Computed values

When KLi2PSe4 (I-42m) is calculated with r2SCAN+rVV10, the bulk/shear modulus ratio is 1.81, the longitudinal acoustic velocity is 3.80 km s⁻¹, the S-wave velocity VS is 2.14 km s⁻¹, the Debye sound velocity vD is 2.38 km s⁻¹, the θD is 245 K and the κ_min is 0.54 W/m-K.
When Rb2O2H2SeCl4 (Cmc21) is calculated with r2SCAN meta-GGA, the E_above_hull is 0.0 meV per atom, the cohesive energy of the solid is 3.12 eV atom⁻¹ and the density ρ is 2.94 g/cm3.